We ran rev-vdW-DF2//r²SCAN+rVV10 on the reaction [C5H7O2]* + Hf(NO3)4 → NO3* + [C5H7O2]Hf(NO3)3 at a full inhibitor layer of acetylacetone (enol) (bound by Hacac + NH2* → C5H7O2* + NH3; 3.4 per nm²) on a-Si3N4 slab terminated by NH2 (4.3 nm⁻²) and NH (4.3 nm⁻²) (A = 1.16 nm² per cell) (remark: not checked against measurements; a higher saddle may lie on the way; from a constrained structure, not a true saddle; its edge-sharing tetrahedra may be unusually reactive; one patch of a glass that a learned potential made; the slab has a lower form) and found that its transition-state level, with the zero of energy at the separated reactants is 2.96 eV and its activation barrier from the adsorbed state is 4.40 eV.